Calculated properties

At the r2SCAN+SOC level, InK3Br4 (I4/mmm) (under biaxial strain of +2.4% in the (001) plane) shows a strain energy per atom of 5.020 meV/atom and an average in-plane normal stress (+ tensile, − compressive) of 0.864 GPa.
According to PBEsol, rocksalt BaO (under biaxial strain of +2.4% in the (001) plane) has a strain energy per atom of 9.926 meV/atom and an average in-plane normal stress (+ tensile, − compressive) of 3.015 GPa.
At the LDA level, Zn2SiO4 (I-42m) (under uniaxial strain of -0.5% in the [001] direction) shows a strain energy per atom of 0.034 meV/atom and a σ_uniaxial (tensile > 0) of -0.187 GPa.
According to rev-vdW-DF2, TaGaSeCl4 (C2) (-3% uniaxial strain along [100]) has a strain energy per atom of 2.099 meV/atom and a σ_uniaxial (tensile > 0) of -0.677 GPa.
According to r2SCAN+D3(BJ), Ti3Si4C7 (R3m) (under biaxial strain of -2% in the (10-10) plane) has a strain energy per atom of 12.98 meV/atom and an average in-plane normal stress (+ tensile, − compressive) of -9.353 GPa.
At the PBEsol level, corundum-type In2O3 (under biaxial strain of -0.75% in the (11-20) plane) shows a strain energy per atom of 1.082 meV/atom and an average in-plane normal stress (+ tensile, − compressive) of -1.813 GPa.
At the GFN1-xTB (tight binding) level, wurtzite BP (P63mc) (+1.6% uniaxial strain along [11-20], other dimensions held) shows a strain energy per atom of 3.339 meV/atom and a σ_uniaxial (tensile > 0) of 5.497 GPa.
At the PBEsol level, ordered Sr2Cd0.5Hg0.5As2 (Cm) (under biaxial strain of -1% in the (001) plane) shows a strain energy per atom of 1.551 meV/atom and an average in-plane normal stress (+ tensile, − compressive) of -0.899 GPa.
At the PBEsol level, Mg7Se2Te5 (R3m) (sheared by +5.4% between the [11-20] and [0001] axes) shows a strain energy per atom of 2.967 meV/atom and a shear stress of 0.564 GPa.
At the spline MEAM (force field) level, Si (C2/m) (+2% uniaxial strain along [100]) shows a strain energy per atom of 2.635 meV/atom and a σ_uniaxial (tensile > 0) of 2.156 GPa.
According to MACE-MPA-0+D3(BJ) (machine-learned potential), ordered Mg0.5Cd0.25Zn0.25O (Cm) (under biaxial strain of -0.5% in the (001) plane) has a strain energy per atom of 0.273 meV/atom and an average in-plane normal stress (+ tensile, − compressive) of -0.672 GPa.
According to vdW-DF-C09, half-Heusler IrTiAs (F-43m) (under biaxial strain of -1% in the (001) plane) has a strain energy per atom of 2.137 meV/atom and an average in-plane normal stress (+ tensile, − compressive) of -2.055 GPa.
According to r2SCAN+D3(BJ)-ATM, Ca2SrAs2 (P-3m1) (under biaxial strain of +1.2% in the (0001) plane) has a strain energy per atom of 2.004 meV/atom and an average in-plane normal stress (+ tensile, − compressive) of 0.872 GPa.
According to r2SCAN, ordered YAl0.5In0.5O3 (Cm) (under biaxial strain of -1% in the (100) plane) has a strain energy per atom of 2.275 meV/atom and an average in-plane normal stress (+ tensile, − compressive) of -2.885 GPa.
According to PBEsol, ordered Mg0.25Cd0.75Se0.25Te0.75 (Pmm2) (under uniaxial strain of -1% in the [010] direction) has a strain energy per atom of 0.408 meV/atom and a σ_uniaxial (tensile > 0) of -0.407 GPa.
At the GFN1-xTB (tight binding) level, rocksalt InN (Fm-3m) (under uniaxial strain of +0.5% in the [111] direction) shows a strain energy per atom of 0.180 meV/atom and a σ_uniaxial (tensile > 0) of 0.676 GPa.